DFT results

According to r²SCAN, monoclinic YSc2Al3N6 (Cm) has an electron effective mass of 0.39 m0. At the GGA-PBE level, Ga3AlN4 (Amm2) (+2% uniaxial strain along [010], other dimensions held) shows an electron effective mass of 0.20 m0. According to r²SCAN, rhombohedral LaSb5O12 (R-3m) (remark: doubtful) has an electron effective mass of 1.32 m0. At the r²SCAN level, spinel nickel germanate (-0.75% equibiaxial strain in (001)) (remark: doubtful) shows an electron effective mass of 0.93 m0. According to GLLB-SC, monoclinic AgGaSeTe (Cc) (-2.4% equibiaxial strain in (001)) has an electron effective mass of 0.07 m0. According to LAK, cubic potassium cadmium trichloride (KCdCl3) (Pm-3m) has an electron effective mass of 0.29 m0. At the vdW-DF-cx level, orthorhombic zirconium germanate (ZrGeO4) (Cmmm) shows an electron effective mass of 0.36 m0. At the GGA-PBE level, monoclinic ordered AlP0.5As0.5 (Cm) (+1.6% equibiaxial strain in (001), other strain components zero) (remark: doubtful) shows an electron effective mass of 0.34 m0.